Computed values

Crystal	Space group	Case	Method	Remark	Result
Sc₂SiSe (001) surface	No. 63	d_slab = 7.4 Å	HSE06	doubtful: the average over energy may be far from the value at the Fermi level itself, and can even change the other way	density of states N(E) averaged over approximately EF ± 0.2 eV 0.573 states/eV per atom
MgNb₂Ir₂ (100) surface	No. 127	d_slab = 15.3 Å	GGA-PBEsol	-	density of states N(E) averaged over approximately EF ± 0.2 eV 0.902 states/eV per atom
MgLa2Pt2Al3	Cm	(010) surface, 8.7 Å film	GGA-PBEsol	-	density of states N(E) averaged over approximately EF ± 0.2 eV 0.592 states/eV per atom
Ir₂CoNi	-	(100) thin film, thickness ≈ 7 Å, Pt substituted for the outermost Co	GGA-PBEsol	-	density of states N(E) averaged over approximately EF ± 0.2 eV 1.444 states/eV per atom; spin polarization near EF -9.14 %; max. atomic spin moment ms 0.737 μB
vanadium tetraphosphide (001) surface	No. 15	d_slab = 10.8 Å	r²SCAN	-	density of states N(E) averaged over approximately EF ± 0.2 eV 0.419 states/eV per atom
Ba₅ZnIn₂ (010) surface	No. 55	d_slab = 7.1 Å	SOGGA	-	density of states N(E) averaged over approximately EF ± 0.2 eV 0.911 states/eV per atom
MgLaPd₂Al (100) surface	No. 129	d_slab = 12.8 Å	WC	-	density of states N(E) averaged over approximately EF ± 0.2 eV 0.664 states/eV per atom
Sc2Rh6B	Fm-3m	(111) surface, 13.7 Å film	r²SCAN	-	density of states N(E) averaged over approximately EF ± 0.2 eV 0.822 states/eV per atom
TaCoNiAl (110) surface	No. 216	d_slab = 8.3 Å	GGA-PBEsol	-	density of states N(E) averaged over approximately EF ± 0.2 eV 0.822 states/eV per atom
YRh₂B₂C	-	(100) thin film, thickness ≈ 8 Å, Cu substituted for the outermost Rh	GGA-PBEsol	-	density of states N(E) averaged over approximately EF ± 0.2 eV 0.433 states/eV per atom; spin polarization near EF 17.09 %; max. atomic spin moment ms 0.031 μB
HfNbPd	-	(100) thin film, around 8 Å in thickness, indices relative to the ordered structure's axes, outermost Pd exchanged for Ag	GGA-PBEsol	-	density of states N(E) averaged over approximately EF ± 0.2 eV 0.893 states/eV per atom
AgCo₂NiF₈	-	(010) thin film, around 10 Å in thickness, indices relative to the ordered structure's axes, outermost F exchanged for H	GGA-PBEsol	-	density of states N(E) averaged over approximately EF ± 0.2 eV 0.580 states/eV per atom; spin polarization near EF -74.72 %; max. atomic spin moment ms 2.746 μB
YScSi (100) surface	No. 139	d_slab = 8.3 Å	r²SCAN	-	density of states N(E) averaged over approximately EF ± 0.2 eV 1.284 states/eV per atom
Sc₃HfSn₂C₂	No. 156	-	HISS	-	density of states N(E) averaged over approximately EF ± 0.2 eV 0.269 states/eV per atom
Ba₂PtNi (11-20) surface	No. 160	d_slab = 6.5 Å	GGA-PBEsol	-	density of states N(E) averaged over approximately EF ± 0.2 eV 0.930 states/eV per atom; spin polarization near EF -5.10 %; max. atomic spin moment ms 0.399 μB
Au₃Zn (11-20) surface	No. 187	d_slab = 5.8 Å	HSE06	doubtful	density of states N(E) averaged over approximately EF ± 0.2 eV 0.346 states/eV per atom
AuAl2	-	(311) film, about 13 Å thick	GGA-PBEsol	-	density of states N(E) averaged over approximately EF ± 0.2 eV 0.445 states/eV per atom
La₆AgGa (100) surface	No. 139	d_slab = 8.0 Å	HSE06	-	density of states N(E) averaged over approximately EF ± 0.2 eV 0.859 states/eV per atom
CV2	-	(110) film, about 7 Å thick, with Ti for the outermost V	HSE06	-	density of states N(E) averaged over approximately EF ± 0.2 eV 0.532 states/eV per atom
Co₄Zn (110) surface	No. 87	d_slab = 3.9 Å	HSE06	doubtful: the run may have ended in a false, metastable or unconverged electronic or spin state	density of states N(E) averaged over approximately EF ± 0.2 eV 0.273 states/eV per atom; spin polarization near EF -16.51 %; max. atomic spin moment ms 2.058 μB
ScCuB	Cmcm	(100) surface, 6.8 Å film	r2SCAN+D3(BJ)-ATM	-	density of states N(E) averaged over approximately EF ± 0.2 eV 0.629 states/eV per atom
Mg₃Pd₂Ag₃ (10-10) surface	No. 189	d_slab = 6.3 Å	r2SCAN+SOC	doubtful	density of states N(E) averaged over approximately EF ± 0.2 eV 0.320 states/eV per atom
Y₃RuGa₃Ge₂ (10-10) surface	No. 189	d_slab = 17.9 Å	WC	-	density of states N(E) averaged over approximately EF ± 0.2 eV 0.466 states/eV per atom
La₃RhSe₂	-	(001) thin film, around 9 Å in thickness, indices relative to the ordered structure's axes, outermost Se exchanged for S	LDA	-	density of states N(E) averaged over approximately EF ± 0.2 eV 0.701 states/eV per atom
LaIrSbO (100) surface	No. 129	d_slab = 8.4 Å	TM	-	density of states N(E) averaged over approximately EF ± 0.2 eV 0.237 states/eV per atom
LaYNiCu (110) surface	No. 216	d_slab = 9.8 Å	optB88-vdW	-	density of states N(E) averaged over approximately EF ± 0.2 eV 0.914 states/eV per atom
Rh₅Sn (010) surface	No. 12	d_slab = 7.8 Å	vdW-DF-cx	-	density of states N(E) averaged over approximately EF ± 0.2 eV 1.655 states/eV per atom
Ti5Au2Al	I4/mmm	-	GGA-PBEsol	-	density of states N(E) averaged over approximately EF ± 0.2 eV 0.966 states/eV per atom; polycrystalline shear modulus in the Voigt-Reuss-Hill approximation 60.44 GPa; isotropic Young's modulus in the Voigt–Reuss–Hill (VRH) scheme 157.6 GPa; C11 188.0 GPa; C12 99.20 GPa; C13 111.5 GPa
Sc₅RhGa₄ (110) surface	No. 123	d_slab = 7.0 Å	GGA-PBEsol	-	density of states N(E) averaged over approximately EF ± 0.2 eV 1.046 states/eV per atom
LaScZn₂ (110) surface	No. 123	d_slab = 9.7 Å	HSE06	doubtful	density of states N(E) averaged over approximately EF ± 0.2 eV 0.732 states/eV per atom
Ba3O2	I41md	(110) surface, 8.2 Å film	HSE06	-	density of states N(E) averaged over approximately EF ± 0.2 eV 0.402 states/eV per atom
Zr₆C₃O₂ (110) surface	No. 12	d_slab = 9.4 Å	HSE06	-	density of states N(E) averaged over approximately EF ± 0.2 eV 0.336 states/eV per atom